First-principles data

Within MACE-MPA-0 (machine-learned potential), tetragonal Fe3GaCd2 [P4/mmm, #123] is found to have a formation enthalpy of 0.22 eV per atom.